Simulation summary

ZnGa6Sn in P-1 was studied in hybrid DFT (HSE06), where its calculated band-gap energy equals 0.00 eV.